r²SCAN predicts that Zr at the Ir(111)/β-Si₃N₄(0001) coincidence interface (site of lowest segregation energy, one solute atom per 1.60 nm², near-coincidence match of 25:3 surface cells, in-plane rotation 30°, misfit accommodated by straining Si₃N₄ 3.2% and 3.2%) (remark: an idealized interface, with no sites tried inside the Si3N4) has a r_min(Zr–N) measured from the solute of 2.18 Å, a r_min(Zr–Ir) measured from the solute of 2.51 Å, a r_min(Zr–Si) measured from the solute of 2.98 Å, a QTAIM charge of the Zr solute of 2.12 e and a V_Voronoi of the Zr solute of 14.5 Å^3.